First-principles data

## (100) surface of Si0.5Ge0.5 with each dimer capped by OH at silicon and H at germanium, the groups alternating sides along the row, Mo atom (in F6Mo; bonded to 6 F, and to Ge of the surface) of reacted MoF6 (split into F5Mo (on Ge) and F (on Si)), coverage 0.82 × 10¹⁴ cm⁻²
r2SCAN+rVV10 results
remark: one random arrangement of the alloy; other products may be lower
shortest bond length Mo-F: 1.83 Å
longest bond length Mo-F: 2.39 Å
bond length Mo-Ge (to the surface): 2.69 Å
height above the adsorbate-free surface's top heavy atom: 1.0 Å